amorphous SiO$_{2}$ with 4.1 OH/nm², (benzene)(1,3-cyclohexadiene)ruthenium adsorbed on a full inhibitor layer of acetic acid (bound by AcOH + OH* → C2H3O2* + H2O; 3.4 per nm²), lateral cell area: 1.45 nm² / r2SCAN+rVV10 (remark: not checked against measurements; one patch of a glass that a learned potential made; the slab has a lower form) / molecular adsorption energy (negative if bound) -0.74 eV